r2SCAN run on In2HfSiO7 in Cm (remark: doubtful: the cell and its end members may not have kept one structure) finished: ΔH_mix relative to In2Hf2O7 (C2/m) and In2Si2O7 (C2/m) = 4.512 meV atom⁻¹